DFT results

## Na-doped Σ5 (210)[001] symmetric tilt grain boundary of bcc Mo, solute at the Mo site with the most free volume, 1 atom per 0.89 nm²
r²SCAN results
remark: this method missed its lab check
segregation energy from a substitutional site in bulk Mo (negative if bound): -1.09 eV